Formula; Space group; System; Theory; Remark; Result
ZrS2; -; sheet; DFT-LDA; -; electron affinity χ 5.57 eV
TaW3Mo4(010) surface; Immm, No. 71; t_film = 11.2 Å; DFT (PBEsol); -; surface energy 3.27 J m⁻²
WMoSiGe3; Cm; (010) surface, 4.9 Å film; HSE06 hybrid DFT; -; WF 4.83 eV
ScNbO4; C2/m; (110) surface, 7.4 Å film; MS-B86bl; doubtful: it includes the strain energy of another functional's geometry; surface energy 0.50 J m⁻²
Pt5Al(110) surface; C2/m, No. 12; t_film = 10.9 Å; HSE06 hybrid DFT; -; computed energy gap 0.00 eV
Ga7PAs5Sb; P1, No. 1; silicon substituting for gallium (Si_Ga) (site 3 of 7), substituted fraction x = 1/14; DFT (PBEsol); doubtful; substitutional energy 1.12 eV
Y3Co(001) surface; Pnma, No. 62; t_film = 12.3 Å; MACE-MPA-0 (machine-learned potential); -; surface energy 0.95 J m⁻²
Ti6Al2N; P-3m1, No. 164; -; r2SCAN meta-GGA; -; DOS near E_F (about ±0.4 eV) 0.902 states/eV per atom
RhIr2Te6; C2/m, No. 12; -; r²SCAN+D3(BJ); -; DOS near E_F (about ±0.2 eV) 0.219 states/eV per atom
Hf3Zr2S8Te2; -; sheet; r²SCAN+SOC; -; electron affinity χ 5.02 eV
InSb5Te9; P31m, No. 157; -; HSE06+D3(BJ); -; computed energy gap 0.41 eV
Y4ScS4(100) surface; I4/m, No. 87; t_film = 8.4 Å; r2SCAN meta-GGA; -; surface energy 0.93 J m⁻²
Mo2V2S7Se; P3m1, No. 156; neutral molybdenum vacancy (Vac_Mo) (site 2 of 2), supercell size: 36 atoms, reference: pure elements; r²SCAN+D3(BJ); -; defect formation energy 6.61 eV
TlNO2(10-10) surface; P3121, No. 152; t_film = 11.1 Å; HSE06 hybrid DFT; -; computed energy gap 3.26 eV
Rb2NaScBr6; I4/m, No. 87; neutral bromine interstitial (Br_i), supercell size: 30 atoms, reference: pure elements; r²SCAN+rVV10; doubtful: it includes the strain energy of another functional's geometry; defect formation energy 0.86 eV
Y2MnSnO6; R3; neutral H interstitial, 40-atom cell; optB88-vdW; -; "total spin moment per cell 19 μ_B; largest atomic spin magnetic moment 4.486 μ_B"
lacunar spinel V4GaSe8; F-43m, No. 216; iron substituting for vanadium (Fe_V), 25% Fe-doped; DFT-LDA; -; "DOS near E_F (about ±0.4 eV) 0.531 states/eV per atom; spin polarisation of the electronic states near the Fermi level -11.57 %; total spin moment per cell 2.21 μ_B; largest atomic spin magnetic moment 0.608 μ_B"
MgZrPt2; Cmcm, No. 63; -; DFT-LDA; -; DOS near E_F (about ±0.4 eV) 0.542 states/eV per atom
ordered Rb0.5K2.5P(11-20) surface; P3m1, No. 156; t_film = 8.5 Å; HISS; -; ionisation energy 2.25 eV
Bi3SbS2Se4; Pm, No. 6; -; HSE06+D3(BJ); -; "hole conductivity effective mass (directional harmonic mean) 0.142 m_e; excess enthalpy over a mechanical mixture of R-3m Bi2SSe2 and R-3m Sb2SSe2 0.592 meV atom⁻¹"
GaAl2N2P; P3m1, No. 156; -; r²SCAN+D3(BJ); -; E_form -0.73 eV atom⁻¹
MgAuCu2; P4/mmm, No. 123; -; DFT-LDA; -; DOS near E_F (about ±0.4 eV) 0.305 states/eV per atom
LaY4Se5; R-3m, No. 166; -; DFT-LDA; -; DOS near E_F (about ±0.4 eV) 0.488 states/eV per atom
RuAgF6; R-3, No. 148; neutral silver interstitial (Ag_i), cell size N_atoms = 32; r2SCAN meta-GGA; -; largest atomic shift in the host crystal 0.581 Å